## Cd2Hg2SSe3 [Amm2]
MACE-MPA-0 (machine-learned potential) results
shear modulus (VRH average): 12.89 GPa
modulus of elasticity (Hill average): 34.96 GPa
max. Γ phonon freq. (computed cell): 231.8 cm⁻¹
mixing enthalpy with respect to Amm2 Cd₄SSe₃ and Amm2 Hg₄SSe₃: 3.315 meV/atom
polycrystalline Poisson's ratio ν (Hill average): 0.356
vL (polycrystal): 3.034 km s⁻¹

## Ta-Pd-Al compound TaPd₅Al [P4/mmm], Pd(Ta)⁰, 28 atoms/cell
r2SCAN results
mean radial displacement of the defect's first coordination shell (positive outward): 0.021 angstrom
maximum change in position of a host atom: 0.056 angstrom

## titanium niobium molybdenum carbide (Ti₄NbMo₃C₄) [R3m], Nb(Mo)⁰, 24-atom supercell, referenced to the pure elements
PET-OMat-S (machine-learned potential) results
ΔEf: -0.28 eV

## ScTa2Ru [Immm]
r2SCAN results
density of electronic states g(E) within roughly 0.2 eV on either side of the Fermi level: 0.730 states/eV per atom
⟨vF⟩: 3.934 10⁵ m/s

## barium lanthanum yttrium oxide (Ba₃La₂Y₂O₉) [R3]
HSE06 results
atomic volume: 18.3 Å^3/atom

## niobium cobalt phosphide (NbCoP) [Pnma], (010) slab, 5.4 Å thin film
mBEEF results
remark: doubtful: it includes the strain energy of another functional's geometry
surface energy σ: 2.55 J/m²

## Sb₄S₂SeTe₃ [Cm], free-standing 2D crystal, N = 2 layers
mTASK results
remark: doubtful
EA: 5.48 eV

## Y2Ge2O7 [P43212]
PBEsol results
calculated band gap: 3.92 eV

## Cr-Zn compound CrZn₆ [I4/mmm], Ni(Zn) (site 1 of 2), 1 in every 24 substituted
PBEsol results
density of electronic states g(E) within roughly 0.4 eV on either side of the Fermi level: 0.482 states/eV per atom
spin polarisation near the Fermi level: -8.62 %
M_tot per cell: 2.373 Bohr magnetons
maximum atom-resolved spin moment: 2.147 Bohr magnetons

## Pd-In-Sn compound Pd₃InSn₂ [C2/m], Cd(In), 1 in every 6 substituted
SevenNet-0 (machine-learned potential) results
ΔE_sub: 0.26 eV

## Y-Cu-Au-Zn compound Y₈CuAu₅Zn₂ [I4/mmm]
PBEsol results
vL (polycrystal): 3.874 km s⁻¹
S-wave velocity of the polycrystalline material: 2.030 km s⁻¹
Debye temperature (elastic): 241.4 K

## MgKSbBr₄Cl₂ [C2]
OFR2 results
remark: doubtful
conduction-band effective mass: 0.99 m_0